InGeO3 (P-31m) / strained cells' stresses (r2SCAN) / longitudinal modulus used as AMSET input: 183 GPa
scheelite-type SrWO4 / HSE06 hybrid DFT / εs: 8.9 [experimental value: static permittivity = 7.9 (ceramic, microwave frequency)]
SrMo2O2(P2O7)2 (P21/c, #14) / r2SCAN meta-GGA / maximum local magnetic moment: 0.41 μ_B / spontaneous magnetization: 0.00 T / magnetic energy difference ΔE = E_other − EFM (lowest-energy other order): -8 meV per magnetic atom
LiF / r2SCAN0, of the electrons alone, at long wavelengths / refractive index anisotropy (Δn): 0.000 / optical index n: 1.392 [experimental value: refractive index = 1.39 (visible spectrum)]
zinc-blende BeSe / r2SCAN meta-GGA / atomic volume: 17.3 Å³/atom
La2C (R-3m) / r2SCAN meta-GGA / magnetic moment per atom: 0.00 μ_B/atom
Ir2Si3 (P63/mmc), (20-21) surface / r2SCAN meta-GGA / E_surf: 1.53 J m⁻²
KCuZrSe3 (Cmcm) / HSE06 hybrid DFT / largest eigenvalue of the κl tensor at 300 K (HSE06 + BTE): 1.96 W/m·K / increase in lattice thermal conductivity on isotopic purification at 300 K (HSE06): 0.47 %